First-principles data

Nb4Mo3Ru (space group Pmmm), -1% biaxial strain in the (001) plane | DFT-r2SCAN | largest Nb–ligand distance in the first coordination shell 2.818 angstrom | strain perpendicular to the (001) plane 1.009 %
Ta3NbN4 (space group Imm2), +0.5% biaxial strain in the (010) plane | DFT-r2SCAN | largest Nb–ligand distance in the first coordination shell 2.248 angstrom | strain perpendicular to the (010) plane -0.173 %
CrB-type niobium monoboride, +1% biaxial strain in the (010) plane | DFT-r2SCAN | largest Nb–ligand distance in the first coordination shell 2.576 angstrom | strain perpendicular to the (010) plane -0.447 %
Nb3Mo13 (space group Amm2), -2.4% biaxial strain in the (001) plane | DFT-r2SCAN | largest Nb–ligand distance in the first coordination shell 2.785 angstrom | strain perpendicular to the (001) plane 2.320 %
NbGd₃O₇ (space group C222₁, no. 20) | DFT-PBEsol | largest Nb–ligand distance in the first coordination shell 2.035 angstrom
TaNbPd4 (space group Cmmm), -2% biaxial strain in the (001) plane | DFT-r2SCAN | largest Nb–ligand distance in the first coordination shell 2.774 angstrom | strain perpendicular to the (001) plane 1.379 %
Al₃Ru₄Nb (space group Cmmm, no. 65) | DFT-r2SCAN | largest Nb–ligand distance in the first coordination shell 3.060 angstrom
CrNb₆ (space group C2/m, no. 12), +1% biaxial strain in the (010) plane | DFT-r2SCAN | largest Nb–ligand distance in the first coordination shell 3.425 angstrom | strain perpendicular to the (010) plane -1.157 %
NbInS₃ (space group P2₁/m, no. 11), +1% biaxial strain in the (100) plane | r2SCAN+D3(BJ) | largest Nb–ligand distance in the first coordination shell 2.623 angstrom | strain perpendicular to the (100) plane -0.555 %
HfNb2P (space group Cmcm), +4.5% biaxial strain in the (001) plane | DFT-r2SCAN | largest Nb–ligand distance in the first coordination shell 3.245 angstrom | strain perpendicular to the (001) plane -3.130 %
Mo2TaNbAs6 (space group Cm), at 6 GPa | DFT-r2SCAN | largest Nb–ligand distance in the first coordination shell 2.631 angstrom | ΔV/V -5.312 %
V₅NbTa₈ (space group Pm, no. 6), -1% uniaxial strain along [100] | DFT-r2SCAN | largest Nb–ligand distance in the first coordination shell 2.849 angstrom | ⟨ε⊥⟩ 0.422 %
Nb3Ru5Ni4 (space group Pmmm), -3% biaxial strain in the (100) plane | DFT-r2SCAN | largest Nb–ligand distance in the first coordination shell 2.700 angstrom | strain perpendicular to the (100) plane 3.128 %
SnNb₃C (space group Cmcm, no. 63), +2% biaxial strain in the (100) plane | DFT-r2SCAN | largest Nb–ligand distance in the first coordination shell 2.226 angstrom | strain perpendicular to the (100) plane -2.539 %
NbHf₃O₈ (space group Cmmm, no. 65), +2% uniaxial strain along [001] | DFT-r2SCAN | largest Nb–ligand distance in the first coordination shell 2.186 angstrom | ⟨ε⊥⟩ -0.712 %
NbHfSe₂Te₂ (space group C2/m, no. 12), -1% biaxial strain in the (100) plane | r2SCAN+rVV10 | largest Nb–ligand distance in the first coordination shell 2.804 angstrom | strain perpendicular to the (100) plane 0.662 %